Calculated properties

Pt3Ru (Pm-3m) was studied in r2SCAN meta-GGA, where its largest local moment equals 1.83 μ_B, its Js equals 0.00 T, its modulus of the electron spin polarization P(EF) equals 0.0 % and its min(E_non-FM) − EFM equals -139.4 meV per magnetic atom.